Simulation summary

orthorhombic AlPd2Sr2 (Fdd2) was studied in r²SCAN, where its E_form equals -0.69 eV per atom.
orthorhombic NbTi3LaN5 (Pmmn) was studied in GGA-PBEsol, where its E_form equals -1.65 eV per atom.
Within r²SCAN, rhombohedral Bi2MgTiO6 (bismuth magnesium titanate) (R3) is found to have an E_form of -2.25 eV per atom.
cubic Ca2TeSe (Fd-3m) was studied in r2SCAN+rVV10, where its E_form equals -2.11 eV per atom.
Within r²SCAN, tetragonal Mg2SeS (P4/mmm) is found to have an E_form of -1.56 eV per atom.
Within r2SCAN+rVV10, tetragonal PtBa4Se3 (I4/mmm) is found to have an E_form of -1.96 eV per atom.
Tl2BaSiS4 (P21/c) was studied in r2SCAN+rVV10, where its E_form equals -1.18 eV per atom.
half-Heusler ScNiSb (F-43m) was studied in r²SCAN, where its E_form equals -0.98 eV per atom.
rhombohedral Ta7PdBaK7O24 (R3m) was studied in r2SCANh, where its E_form equals -2.75 eV per atom.
tetragonal SnHgAs2 (P-4m2) was studied in r2SCAN+rVV10, where its E_form equals -0.01 eV per atom.
Within r²SCAN, rhombohedral Pd2Re5 (R-3m) is found to have an E_form of 0.00 eV per atom.
Within r²SCAN, V3Sc2Na3O12 garnet is found to have an E_form of -2.89 eV per atom.
Within r2SCAN+rVV10, orthorhombic WPbTe3 (Pnma) is found to have an E_form of -0.13 eV per atom.
Within r²SCAN, triclinic Ta2Sn4Hf2O13 (P1) is found to have an E_form of -2.61 eV per atom.
monoclinic FeSi16C15 (Cm) was studied in r²SCAN, where its E_form equals -0.14 eV per atom.
Within r2SCAN+rVV10, LiLu(CN2)2 (Pbcn) is found to have an E_form of -0.90 eV per atom.
Within r²SCAN, Ti3N4 (P-3m1) is found to have an E_form of -1.49 eV per atom.
Within r²SCAN, As2O3 (R-3c) is found to have an E_form of -1.20 eV per atom. As measured, As4O6 (monoclinic, P21/c) has a formation enthalpy of -313 kcal/mol (298 K).
orthorhombic InCdAsTe (Pmc21) was studied in r2SCAN+rVV10, where its E_form equals -0.41 eV per atom.
cubic SnInPd6B (F-43m) was studied in r²SCAN, where its E_form equals -0.47 eV per atom.
VAlB3 (P-3m1) was studied in r²SCAN, where its E_form equals -0.40 eV per atom.
Within r²SCAN, trigonal Cu5Co3C (P-3m1) (spin-paired calculation) is found to have an E_form of 0.28 eV per atom.
hexagonal Mo3N4 (P63mc) was studied in r²SCAN, where its E_form equals -0.24 eV per atom.
Within r2SCAN+U, trigonal W2KCs3O8 (P-3m1) is found to have an E_form of -2.33 eV per atom.
cubic BiPbPd (F-43m) was studied in r²SCAN, where its E_form equals -0.19 eV per atom.
Within r²SCAN, orthorhombic AlPd (Pnma) is found to have an E_form of -0.82 eV per atom. Experimentally, AlPd (phase not stated) has a formation enthalpy of -180 kJ/mol.
Within r2SCAN+U+rVV10, HfTaMoO6 (P-31c) is found to have an E_form of -3.04 eV per atom.
Within r2SCAN+U, CuO2 (Pbca) is found to have an E_form of -0.42 eV per atom.
Within r²SCAN, alpha-Zr5Si4 is found to have an E_form of -0.95 eV per atom. In experiments on it, the formation enthalpy is -195.3 kcal/mol (298 K).
TiMnAl2 (P4/mmm) was studied in r²SCAN, where its E_form equals -0.37 eV per atom.
rhombohedral Ti11Au4N8 (R-3m) was studied in GGA-PBEsol, where its E_form equals -1.48 eV per atom.
Within r2SCAN+rVV10, orthorhombic AgLiF4 (Cmc21) is found to have an E_form of -1.88 eV per atom.